Calculated properties

| compound | symmetry | system | method | spread in axial thermal expansivity (largest minus smallest) from 300 to 1600 K, by molecular dynamics with a foundation-model potential [×10⁻⁶ K⁻¹] |
|---|---|---|---|---|
| Al2WO6 | P-31m, No. 162 | temperature: 1600 | PET-MAD | 2.3 |